| Compound | Symmetry | Method | Result |
|---|---|---|---|
| Y2RuPtC | P4/mmm, No. 123 | HSE06 | sizes of the largest moments within atomic spheres (Ru) 0.28 μB |
| FeSnIrO6 | P-31c, No. 163 | r2SCAN+U | quadrupole coupling size (O) 5.36 MHz; highest NQR line (O) 1.54 MHz |
| La2YPd9 | P4/mmm, No. 123 | r²SCAN | width of hyperbolic range 0.00 eV; mean interband ε2 from 800 to 2500 nm 1.6 |
| UScTc2 | P4/mmm, No. 123 | r²SCAN | calculated band gap 0.00 eV |
| BaSrSi4 | Pnma, No. 62 | r²SCAN | calculated band gap 1.01 eV |
| CsMnCr2O8 | P-1 | HSE06 | calculated least direct gap 2.81 eV |
| BaFe2OS2 | Pmmn | r²SCAN | electrons per atom (filled shells, Ba 5p) 5.9; band centre from the valence band top (filled shells, Ba 5p) -13.26 eV; electrons per atom (filled shells, Fe 3d) 6.4; band centre from the valence band top (filled shells, Fe 3d) -3.40 eV; electrons per atom (filled shells, O 2p) 5.1; band centre from the valence band top (filled shells, O 2p) -4.81 eV |
| Ti2CuZn | P4/mmm, No. 123 | r²SCAN | states at the Fermi level 0.68 per eV per atom |
| Ca2P2Se6 | P2_1/c, No. 14 | r²SCAN | bulk over shear modulus 1.90; longitudinal sound speed 3.77 km/s; transverse sound speed 2.10 km/s; mean sound speed 2.33 km/s; Debye temperature 237 K; minimum lattice thermal conductivity 0.51 W/(m K) |
| GdCu2Ge2 | I4/mmm | r²SCAN | states at the Fermi level per eV per atom of its element (Gd 5d) 0.36; states at the Fermi level per eV per atom of its element (Gd 4f) 0.044; states at the Fermi level per eV per atom of its element (Cu 3d) 0.084; states at the Fermi level per eV per atom of its element (Ge 4s) 0.018; states at the Fermi level per eV per atom of its element (Ge 4p) 0.23 |
| Na2Sr2US6 | C2/m | r2SCAN+rVV10 | electron density of states mass 32 m_e; effective density of conduction states at 300 K 4.6e+21 per cm³; distance to the next conduction band 0.29 eV; hole mass 2.0 m_e; hole density of states mass 4.2 m_e; effective density of valence states at 300 K 2.2e+20 per cm³ |
| Tl3O4 | Fd-3m | r²SCAN | energy of formation -0.74 eV/atom |